We ran DFT-PBEsol on tetragonal WPt3 [P4/mmm] and found that its intrinsic resistivity at 300 K is 8.4 uOhm cm.
We ran TM on Au2CuAl3 [P-3m1] and found that its D(E) averaged from about 0.2 eV below to about 0.2 eV above E_F is 0.256 states/eV per atom.